Simulation summary

formula, symmetry, case, method, remark, result
SrRuGa, -, "(101) thin film, thickness ≈ 8 Å, indices referred to the ordered cell", MS-PBEl, doubtful, electronic DOS in a window of about ±0.2 eV centered on the Fermi energy 0.506 states/eV per atom
ScPt2Zn3, P6/mmm, "Ta substituting for Sc, 1 in 6", r²SCAN, -, electronic DOS in a window of about ±0.4 eV centered on the Fermi energy 0.441 states/eV per atom